Computed values

Q: What does r2SCAN give for tetragonal VPt12Zn3 (space group P4/mmm)?
A: The G is 90.0 GPa, the modulus of elasticity in tension is 240 GPa, the Poisson's ratio (μ) is 0.33, the density ρ is 18.2 g/cc, the bulk modulus (K) is 241 GPa and the elastic anisotropy (universal index) is 0.36.

Task: estimate the r2SCAN result for MgTiRhIn (space group P4mm).
Answer: G 51.5 GPa, modulus of elasticity in tension 130 GPa, Poisson's ratio (μ) 0.26, density ρ 6.80 g/cc, bulk modulus (K) 87.5 GPa and elastic anisotropy (universal index) 0.84